DFT results

r2SCAN with a full core hole run on amorphous InGaZnO4 of low density (5.24 g/cm³), O atom (of a hydroxyl; neighbours Ga at 1.88 Å (which has 4 O), Zn at 1.93 Å (4 O); H at 1.005 Å; 1.0 Å from the defect) at interstitial H (charge +1; as a hydroxyl; nearest metals Ga at 2.5 Å, Zn at 2.5 Å, Zn at 2.9 Å, In at 3.1 Å and In at 3.4 Å) (remark: such values missed their lab check; a learned potential made the glass) finished: E_onset(with defect) − E_onset(without defect) for the same atom's O K-edge absorption = 1.84 eV, centre-of-gravity shift of the O K-edge absorption spectrum with respect to the same atom in the defect-free cell = 0.94 eV